DFT-r2SCAN predicts that Th diffusion along the coincidence interface of Ir(111) with N-terminated wurtzite AlN(000-1) (4:3 coincidence cell, rotation angle 30°, AlN strained by 1% and 1%) (remark: this method missed its lab check; an idealized interface) has a migration energy of the Th–vacancy pair on Ir sites along [-101] of 3.24 eV and a migration energy of the Th–vacancy pair on Ir sites along [1-21] of 3.24 eV. RPBE gives interface diffusion of Th along the Ir(111)‖3C-SiC(111) coincidence interface (Si-terminated 3C-SiC) (4:3 coincidence cell, rotation angle 30°, SiC strained by 1.9% and 1.9%) (remark: the same calculation in r2SCAN missed its lab check; an idealized interface) a migration energy of the Th–vacancy pair on Ir sites along [-101] of 3.15 eV and a migration energy of the Th–vacancy pair on Ir sites along [1-21] of 3.15 eV.